- OsPt4 [R-3m], (10-11) surface, 9.5 Å film: GGA-PBEsol surface formation energy 2.38 J/m2